{"compound": "Fe2CoNiN", "space_group": "P4/mmm", "method": "DFT-r2SCAN", "volume magnetization μ0M [T]": 1.71, "DOS spin polarization at EF [%]": -55}
{"compound": "monoclinic BaAgAuGeSe₄", "space_group": "#5", "method": "r2SCAN+rVV10", "electron density-of-states effective mass [m₀]": 0.58, "effective density of states for electrons at T = 300 K [cm^-3]": 1.1e+19, "energy separation to the next conduction band [eV]": 1.53, "hole effective mass [m₀]": 0.42, "m*_DOS,h [m₀]": 0.46, "effective valence band density of states (300 K) [cm^-3]": 7.9e+18}
{"compound": "orthorhombic Fe₃Pd₃Pt₂", "space_group": "#47", "method": "DFT-r2SCAN", "DOS at the Fermi level [per eV per atom]": 0.53}
{"compound": "monoclinic Bi₂CoRhO₆", "space_group": "#14", "method": "r2SCAN+U", "size of the Co NMR quadrupolar coupling CQ [MHz]": 102, "highest Co NQR frequency [MHz]": 21.8, "electric field gradient (EFG) Vzz at rhodium nuclei [×10²¹ V/m²]": -2.67, "η of the EFG at Rh": 0.73}
{"compound": "triclinic YS₂Cl₂", "space_group": "#2", "method": "r2SCAN+rVV10", "hole eff. mass (17° from [101]) [m₀]": 6.1, "hole eff. mass (12° from [101̄]) [m₀]": 8.7}
{"compound": "orthorhombic TlMnCl₃", "space_group": "#62", "method": "r2SCAN+U+rVV10", "distance between the nearest manganese and chlorine atoms [Å]": 2.44, "distance between the nearest thallium and chlorine atoms [Å]": 3.19}
{"compound": "tetragonal Ti₂CoNiIr₂Ga₂", "space_group": "#115", "method": "DFT-r2SCAN", "heat of formation [eV/atom]": -0.7}
{"compound": "trigonal La₁₄Co₃Au₆", "space_group": "#156", "method": "DFT-r2SCAN", "total spin moment (SOC included) [μB per formula unit]": 0.36}